## α-cristobalite SiO₂(101) with a single-silanol density of 4.9 nm⁻², band of the Si-O stretch of O bonded to Hf and Si (mixed with the Hf-O stretch of O bonded to Hf and Si; one mode per cell) at the reacting site before the step O-HfI3* + H → O-HfI2* + HI (earlier: HfI4 binds at O-H and loses I as HI), 1.6 nm² surface cell
rev-vdW-DF2 results
remark: such values missed their lab check in r2SCAN+rVV10
ω_harm: 988 cm-1